## ordered Si0.5Sn0.5 [I-4], (001) plane strained biaxially by +1.6%
DFT (r2SCAN) results
hole conductivity effective mass (directional harmonic mean): 0.116 m₀
strain energy per atom: 4.710 meV per atom
half-trace of the in-plane stress tensor (compression negative): 1.728 GPa

## La2PdZnO6 [R-3]
SCAN+rVV10 results
hole conductivity effective mass (directional harmonic mean): 2.412 m₀

## Y2RuZnC [P4/mmm]
hybrid DFT (HSE06) results
D(E) averaged from about 0.2 eV below to about 0.2 eV above EF: 0.225 states/eV per atom
Hill shear modulus: 69.24 GPa
VRH-averaged elastic modulus E: 173.6 GPa
elastic stiffness coefficient c11: 229.7 GPa
elastic stiffness coefficient c12: 23.22 GPa
elastic stiffness coefficient c13: 46.02 GPa

## Pd2AgAuZn [Cmcm]
hybrid DFT (HSE06) results
D(E) averaged from about 0.2 eV below to about 0.2 eV above EF: 0.228 states/eV per atom